{"compound": "Ge4As2Te7(0001) [R-3m] with a Rb2S(111) [Fm-3m] overlayer", "method": "r²SCAN+rVV10 with HSE06 band edges", "band offset VBM(Rb2S) − VBM(Ge4As2Te7) [eV]": -0.35, "band offset CBM(Rb2S) − CBM(Ge4As2Te7) [eV]": 2.49}